First-principles data

an unsupported (001) nanosheet comprising 6 cationic layers of orthorhombic Pca21-Hf0.5Zr0.5O2 (polarization parallel to c, Hf and Zr on alternate planes, 1×2 cell, 2 × (OH⁻ added at the polarization's positive face, H⁺ added at its negative face), 1 Ba substituting Hf and 1 O vacancy per 53 Å² cell, dopants in the outermost cation layer at the polarization's positive face) was studied in one-shot HSE06 on r2SCAN+rVV10 orbitals and geometries (remark: not checked against measurements; includes a lasting rearrangement of the host), where its solution energy (taking up rock-salt BaO and giving off monoclinic HfO2) equals -1.867 eV per Ba.
Within harmonic transition-state theory on r2SCAN+rVV10//rev-vdW-DF2, the reaction Ti(CH3)Cl3* → Ti(CH3)Cl2* + Cl* on Si-terminated C54-TiSi2(111) precovered with 3.7 N(CH3)2 per nm² (1.36 nm² cell) (remark: the same calculation in rev-vdW-DF2 missed its lab check on clean surfaces' barriers; the barrier may be far too high, as the path may not begin at the reactant's lowest pose; the saddle has no imaginary mode on a rigid slab; the surface itself rearranges; the layer rearranges into a higher form than its reference, and a lower one may exist; may be too fast, as any rise to the separated fragments isn't counted) is found to have a log10 of the forward rate constant in s⁻¹ (200 °C) of -3.7, a log10 of the forward rate constant in s⁻¹ (300 °C) of -1.2, a log10 of the forward rate constant in s⁻¹ (400 °C) of 0.5 and a log10 of the reaction probability per collision from the gas (300 °C, if the layer doesn't block it) of -12.4.